Simulation summary

Within HSE06 ΔSCF on r2SCAN+rVV10 geometries, a surface Hf atom (bonded to 6 O, and to O of the adsorbate; 1.6 Å below the adsorbate-free surface's top heavy atom; one of 2 alike) beside the adsorbed product of the step O-H* + Hf(OMe)4 → O-Hf(OMe)3* + MeOH on OH-terminated m-HfO2(-111) (terminal OH: 2.3 nm⁻², bridging OH: 2.3 nm⁻²) (coverage 0.76 per nm²) (remark: its lab check passed, but had no case like this; the product may have lower forms; less sure for a transition metal in a compound) is found to have a XPS chemical shift of Hf 4f7/2 from the substrate component of 0.18 eV.